Simulation summary

Crystal & Space group & Functional & Ratio of absorption cross-section to particle volume for a small sphere suspended in water at wavelengths of 400 to 700 nm [μm²/μm³] & Ratio of absorption cross-section to particle volume for a small sphere suspended in water at wavelengths of 700 to 1350 nm [μm²/μm³] \\
\hline
SrCaPd2Ga2 & P-3m1 & r2SCAN meta-GGA & 37 & 6.8 \\
Mg₅Zn & Amm2 & r2SCAN meta-GGA & 4.2 & 1.1 \\
Mg₅Ga₄Ge & P4/mmm & r2SCAN meta-GGA & 10 & 1.1 \\
LaAgSn & P-6m2 & r2SCAN meta-GGA & 17 & 5.5 \\
RhIr2 & P-3m1 & r2SCAN meta-GGA & 6.7 & 1.7 \\
Y₃Pt₂Zn & P4/mmm & r2SCAN meta-GGA & 26 & 6.5 \\
Ba4SrInGa5 & P-6m2 & r2SCAN meta-GGA & 16 & 5.9 \\
Au₃In₂Bi & Cmcm & r2SCAN meta-GGA & 13 & 2.5 \\
Y₂PdZn₂ & C2/m & r2SCAN meta-GGA & 29 & 4.6 \\
W₅RuPt₄ & P4/mmm & r2SCAN meta-GGA & 9.3 & 3.5 \\
Hf₃TaC₄ & Cmmm & r2SCAN meta-GGA & 12 & 13 \\
Mg₂PdAg & Fm3̄m & r2SCAN meta-GGA & 28 & 0.83 \\
YCo₂Al₁₀ & Cmcm & r2SCAN meta-GGA & 9.6 & 3.3 \\
Y₂PdPt & Pmc2₁ & r2SCAN meta-GGA & 19 & 6.8 \\
ScZnSb₂ & Cm & r2SCAN meta-GGA & 14 & 4.4 \\
CaPd₃Zn₂ & P6/mmm & r2SCAN meta-GGA & 22 & 4.0 \\
LaNiC & P1̄ & r2SCAN meta-GGA & 16 & 6.2 \\
PtCu₄Ga & P3̄m1 & r2SCAN meta-GGA & 27 & 3.2 \\
Y₂PdAl₃ & P6₃/mmc & r2SCAN meta-GGA & 19 & 6.8 \\
Ag₇S₅ & C2/m & r2SCAN meta-GGA & 22 & 10 \\
Mg₂Pt₃Al & P3̄m1 & r2SCAN meta-GGA & 24 & 3.8 \\
Ca₂NiAu₃Al₄ & P4̄m2 & r2SCAN meta-GGA & 23 & 4.6 \\
Y2ZrAg & P4/mmm & r2SCAN meta-GGA & 20 & 4.8 \\
La₂Pt₃Au₄ & Fmmm & r2SCAN meta-GGA & 16 & 4.2 \\
InMo₃Te₃ & P6₃/m & r2SCAN+rVV10 & 7.2 & 1.2 \\
Sc2CuAg & Fm-3m & r2SCAN meta-GGA & 26 & 9.9 \\
Zr₈Rh₃Ag & P4/mmm & r2SCAN meta-GGA & 13 & 4.5 \\
Y₂Ni₃B₆ & Cmmm & r2SCAN meta-GGA & 19 & 4.6 \\
YCu₆In₆ & Immm & r2SCAN meta-GGA & 11 & 4.6 \\
TiMo & Amm2 & r2SCAN meta-GGA & 12 & 3.8 \\
Ca₃Pt₂As₃ & Cmcm & r2SCAN meta-GGA & 15 & 6.2 \\
Zr₆IrAl₂ & P6̄2m & r2SCAN meta-GGA & 14 & 5.4 \\